DFT results

According to HISS+SOC, trigonal Al2Ba3O9W (space group P-3m1, trigonal) has a calculated direct band gap of 4.412 eV.
According to r2SCAN, cubic AuInTi (space group F-43m, cubic) has a bulk modulus B0 of 118 GPa.
According to HSE06, trigonal CHf6O2 (space group P-31m, trigonal) has a calculated bandgap energy of 0.00 eV.
At the PBEsol level, orthorhombic hafnium dioxide (space group Pmn21, orthorhombic) (sheared by +1.12% between the [100] and [010] axes) shows a strain energy of 0.397 meV per atom and a shear stress of 1.029 GPa.
At the r2SCAN level, orthorhombic Ba2HfO4 (space group Pbam, orthorhombic) shows a softest optical mode frequency at q = 0 (negative if unstable) of -31.12 cm⁻¹.
At the PBEsol level, SrCdSi (space group P63/mmc) shows a softest optical mode frequency at q = 0 (negative if unstable) of 49.94 cm⁻¹.
At the WC level, Ba2CuO2F2 (space group I4/mmm) (+5.4% shear strain between [110] and [001]) shows an electronic DOS in a window of about ±0.2 eV centered on the Fermi energy of 0.109 states/eV per atom, a strain energy of 3.801 meV per atom and a shear stress of 1.434 GPa.
At the PBEsol level, trigonal Mg2S3SeZn2 (space group P3m1, trigonal) shows a V/N of 21.7 Å³/atom.